First-principles data

| Compound | Symmetry | System | Functional | Remark | Isotropic ⁶⁷Zn hyperfine coupling a [MHz] | Axial ⁶⁷Zn hyperfine coupling b (A∥ = a + 2b) [MHz] |
|---|---|---|---|---|---|---|
| diamond cubic silicon | No. 227 | Zn at a substitutional site neighboring an interstitial Cr atom (Zn(Si)–Cr(i)), charge 0, spin 2, about Cs symmetry, nucleus: Zn with 4 Si at 2.28 to 2.53 Å and 1 Cr at 2.45 Å, part of the defect, 2.45 Å from the atom with the most spin | HSE06 hybrid DFT | the isotropic part lacks core polarization | -2.10 | -1.51 |
| wurtzite ZnO | P63mc | Os on Zn's site, charge +1, spin 3/2, about Cs symmetry, nucleus: Zn with 4 O at 1.92 to 2.07 Å, 2.96 Å from the atom with the most spin, mean of 2 alike | HSE06 hybrid DFT | the ground state is unsure; the isotropic part lacks core polarization | 4.30 | 0.17 |
| alpha-aluminium oxide | No. 167 | Zn incorporated on the Al sublattice neighboring a vacancy on the Al sublattice (Zn(Al)–V(Al)), charge -2, spin 1, about C1 symmetry, nucleus: Zn with 6 O at 1.93 to 2.20 Å, part of the defect, 3.75 Å from the atom with the most spin | PBEsol on HSE06 geometries | the isotropic part lacks core polarization | -9.89 | 3.71 |
| wurtzite AlN | P63mc | Zn on Al's site next to Zr on Al's site, charge -1, spin 1/2, about Cs symmetry, nucleus: Zn with 4 N at 1.99 to 2.06 Å, part of the defect, 2.87 Å from the atom with the most spin | PBEsol on HSE06 geometries | the isotropic part lacks core polarization | -1.50 | -1.00 |
| α-gallium(III) nitride | - | Cd incorporated on the Ga sublattice neighboring Zn incorporated on the Ga sublattice (Cd(Ga)–Zn(Ga)), charge -1, spin 1/2, about C1 symmetry, nucleus: Zn with 4 N at 2.00 to 2.02 Å, part of the defect, 2.01 Å from the atom with the most spin | DD-PBE0 on HSE06 geometries | the isotropic part lacks core polarization | -29.9 | -4.64 |
| InGaZnO4 | P2/m | Co on Ga's site, Ga and Zn ordered in rows, charge -1, spin 3/2, about Cs symmetry, nucleus: Zn with 4 O at 1.94 to 2.01 Å, 3.31 Å from the atom with the most spin, mean of 2 alike | DD-PBE0 on HSE06 geometries | the isotropic part lacks core polarization | 0.79 | 0.14 |